{"compound": "ScV2Ni9", "space_group": "#123", "method": "r2SCAN meta-GGA", "formation energy [eV/atom]": -0.2}
{"compound": "Ni2InGe", "space_group": "P21/m", "method": "r2SCAN meta-GGA", "field gradient Vzz (Ni) [×10²¹ V/m²]": -3.03, "field gradient's asymmetry (Ni)": 0.62, "quadrupole coupling size (Ni) [MHz]": 11.9, "highest NQR line (Ni) [MHz]": 6.31, "field gradient Vzz (In) [×10²¹ V/m²]": 7.92, "field gradient's asymmetry (In)": 0.47}
{"compound": "Sr2CaSn2", "space_group": "#12", "method": "HSE06 hybrid DFT", "computed band gap with spin-orbit coupling [eV]": 0.00}
{"compound": "BaSiO3", "space_group": "#15", "method": "r²SCAN shifted to the HSE06 gap", "refractive index at 589 nm (along b)": 1.64, "refractive index at 589 nm (along a)": 1.64, "refractive index at 589 nm (perpendicular to the ab plane)": 1.66, "expt.": "BaSiO3 (P212121): refractive index = 1.67"}
{"compound": "TaCoNiRh", "space_group": "#47", "method": "r2SCAN meta-GGA", "site moments (Ta) [μB]": -0.20, "site moments (Co) [μB]": 1.01, "site moments (Ni) [μB]": 0.20, "site moments (Rh) [μB]": 0.12}
{"compound": "Nb2V3Mn", "space_group": "#194", "method": "r2SCAN meta-GGA", "magnetic moment [μB/atom]": 0.0}
{"compound": "MnPt5P", "space_group": "#123", "method": "r2SCAN meta-GGA", "volume [Å³/atom]": 15}
{"compound": "Cs8Ni3O8", "space_group": "C2/m", "method": "r²SCAN+U+rVV10 shifted to the HSE06 gap", "refractive index at 589 nm (along b)": 1.73, "refractive index at 589 nm (at 40° from a)": 1.90, "refractive index at 589 nm (at 24° from c)": 2.03}